Simulation summary

tetragonal NbAs (I41md), freestanding 0.68-nm-thick (112)-oriented thin film, 6-atomic-layer slab with inequivalent surfaces, ordered H overlayer adsorbed on the Nb-terminated top at a coverage of 3.2 atoms nm⁻², current in the [1-10] direction at 300 K | RPBE on rescaled r2SCAN geometries (remark: not checked against measurements; functionals differ widely on its moments; very sensitive to the Fermi level) | ballistic conductance per unit width at E − E_F = -0.2 eV: 1.75 G₀/nm | ballistic conductance per unit width at E − E_F = -0.1 eV: 1.56 G₀/nm | ballistic conductance per unit width at E − E_F = +0.1 eV: 1.60 G₀/nm | ballistic conductance per unit width at E − E_F = +0.2 eV: 2.59 G₀/nm
SrF2 bulk (Fm-3m), etch reaction SrF2(s) + NH3(g) → SrF2(NH3)(g) | RPBE//r2SCAN+rVV10 (remark: only r2SCAN+rVV10 has a lab check's verdict) | overall energy of reaction per atom etched: 2.63 eV